Crystal; Symmetry; System; Method; Remark; Result
Rb2SiGeH6; No. 6; -; PBEsol; -; static dielectric constant 7
Rb2SeCl4IBr; No. 107; -; PBEsol; -; "mean electronic relative permittivity 4.313; long-wavelength refractive index (mean over directions) 2.077"
InRh2Gd; No. 139; -; r²SCAN; -; magnetic moment 1.8 μB/atom
HgCd4S5; No. 119; -; PET-OMat-S (machine-learned potential); without LO-TO splitting; highest zone-center phonon 273 cm-1
SnBaF6; No. 67; -; HSE06; -; calculated band gap 6.9 eV
Ga2InAg3O6; No. 12; -; r²SCAN; -; "highest zone-centre vibration of the computed cell 652.6 cm⁻¹; energy of mixing from AgInO2 and AgGaO2 in the R-3m structure 14.71 meV/atom"
Rb4HClBr2; P2/m; -; r²SCAN; doubtful; electron effective mass 1.36 m_e
D03 Fe3Ga; Fm-3m; at 6 GPa; PET-OMat-S (machine-learned potential); -; lowest optical phonon at the zone centre (negative if imaginary) 220.6 cm⁻¹
alpha-Ge3N4; -; +3.6% (11-20) biaxial strain, out-of-plane dimension fixed; HSEsol; -; calculated smallest direct gap 3.080 eV
Ga4CuIr; No. 123; -; PBEsol; -; "elastic constant C33 143.7 GPa; elastic constant C44 32.90 GPa; Drude plasma energy (mean over directions) 7.081 eV; Drude plasma energy (in the basal plane) 7.275 eV; Drude plasma energy (along c) 6.676 eV; resistivity times mean free path, ρλ (mean over directions) 8.823 10⁻¹⁶ Ω m²"
Ti2TaPb; P4/mmm; -; r²SCAN; -; "density 10.74 g/cm³; mean distance to the nearest neighbour 2.870 Å; lattice constant a 3.448 Å; lattice constant c 6.296 Å; mean distance from the Pb site to its 10 nearest neighbours 3.006 Å"
Ag2In3Al3; R32; -; PBEsol; doubtful; density of states within about 0.2 eV of the Fermi level 0.415 states/eV per atom